Q: What does r²SCAN give for CeS₄Th [P4/mmm]?
A: The nearest-neighbour Ce–S distance is 2.86 Å and the nearest-neighbour Th–S distance is 2.88 Å.

Task: estimate the r²SCAN result for NiB4 [Cm].
Answer: B–B nearest-neighbor distance 1.63 Å and nearest-neighbour Ni–B distance 1.97 Å

Q: What does r²SCAN give for CuCrTiS4 [Ima2]?
A: The nearest-neighbour Cu–S distance is 2.25 Å, the nearest-neighbour Cr–S distance is 2.41 Å and the nearest-neighbour Ti–S distance is 2.42 Å.

Task: estimate the r2SCAN+rVV10 result for C2O2N2Br2 [P212121].
Answer: nearest-neighbour O–N distance 1.22 Å, nearest-neighbour C–N distance 1.30 Å and nearest-neighbour C–Br distance 1.83 Å

Q: What does r2SCAN+U+rVV10 give for Cl₄FeSr [I4₁22]?
A: The nearest-neighbour Fe–Cl distance is 2.31 Å and the nearest-neighbour Sr–Cl distance is 2.93 Å.

Task: estimate the r²SCAN result for Na4Pa3UN8 [R-3m].
Answer: nearest-neighbour U–N distance 2.28 Å, nearest-neighbour Pa–N distance 2.30 Å and nearest-neighbour Na–N distance 2.71 Å

Q: What does r²SCAN give for AmF₈K₃ [I4/mmm]?
A: The nearest-neighbour Am–F distance is 2.18 Å and the nearest-neighbour K–F distance is 2.68 Å.

Q: What does r²SCAN give for Pt7Zn [Fm-3m]?
A: The Pt–Pt nearest-neighbor distance is 2.77 Å and the nearest-neighbour Pt–Zn distance is 2.77 Å.

Q: What does r²SCAN give for Fe₃Si₄ [C2/m]?
A: The nearest-neighbour Fe–Si distance is 2.34 Å and the Si–Si nearest-neighbor distance is 2.37 Å.

Q: What does r²SCAN give for B₅CuNi₁₂ [Immm]?
A: The B–B nearest-neighbor distance is 1.78 Å, the nearest-neighbour Ni–B distance is 1.96 Å and the nearest-neighbour Ni–Cu distance is 2.38 Å.

Q: What does r²SCAN give for CsNaPbO3 [Cmcm]?
A: The nearest-neighbour Pb–O distance is 2.03 Å, the nearest-neighbour Na–O distance is 2.29 Å and the nearest-neighbour Cs–O distance is 3.05 Å.

Task: estimate the r²SCAN result for AlIn₂Sc₉ [P4/mmm].
Answer: nearest-neighbour Sc–Al distance 3.14 Å, Sc–Sc nearest-neighbor distance 3.14 Å and nearest-neighbour Sc–In distance 3.18 Å